Ga₈AuAg₁₅B₈O₃₂ (space group I4̄) / r2SCANh / magnetic moment per atom: 0.00 μB per atom